Computed values

t-phase Hf0.5Zr0.5O2 (P42/nmc) doped with 12.5% Y (cation-site basis) and 6.25% F (anion-site basis), cell and ions relaxed to zero stress, single Hf14Zr14Y4O60F4 SQS cell; r2SCAN+rVV10; mean atomic charge of Y from Bader analysis: 2.26 e; mean atomic charge of Hf from Bader analysis: 2.73 e; mean atomic charge of Zr from Bader analysis: 2.70 e; mean atomic charge of O from Bader analysis: -1.36 e; mean atomic charge of F from Bader analysis: -0.81 e
cation-codoped polar orthorhombic HfO2 containing Y (3.12% of cation sites) and P (3.12% of cation sites), cell and ions relaxed to zero stress, single Hf30YPO64 SQS cell; r2SCAN+rVV10; mean atomic charge of Y from Bader analysis: 2.25 e; mean atomic charge of Hf from Bader analysis: 2.73 e; mean atomic charge of P from Bader analysis: 3.83 e; mean atomic charge of O from Bader analysis: -1.38 e
vacancy-compensated Y-doped HfO2 in the antipolar Pbca structure, 6.25% Y on cation sites, 1.56% V_O on O sites, lattice-matched to the polar phase's (001) plane under -2% biaxial strain, own minimum-energy orientation, cation disorder from a single Hf30Y2O63 SQS; r2SCAN+rVV10; mean atomic charge of Y from Bader analysis: 2.25 e; mean atomic charge of Hf from Bader analysis: 2.72 e; mean atomic charge of O from Bader analysis: -1.37 e
monoclinic P21/c Hf0.25Zr0.75O2 with 6.25% cation-site Y doping and 1.56% of O sites vacant for charge compensation, cell and ions relaxed to zero stress, single Zr23Hf7Y2O63 SQS cell; r2SCAN+rVV10; mean atomic charge of Y from Bader analysis: 2.24 e; mean atomic charge of Zr from Bader analysis: 2.68 e; mean atomic charge of Hf from Bader analysis: 2.72 e; mean atomic charge of O from Bader analysis: -1.35 e